Compound & System & Method & Remark & ¹⁷O C_Q [MHz] \\
\hline
amorphous InGaZnO4 & O atom (bonded to 1 In and 3 Zn; 2.84 Å from the defect) at interstitial H (charge -1; as a hydroxyl; nearest metals Zn at 2.5 Å, Ga at 2.7 Å, Zn at 2.7 Å, In at 2.8 Å and Zn at 2.8 Å) & LAK on r²SCAN geometries & such values missed their lab check; a learned potential made the glass; metals trap two of the electrons, and in HSE06 such forms are almost never as stable as charge +1; includes a lasting rearrangement of the glass & 1.07 \\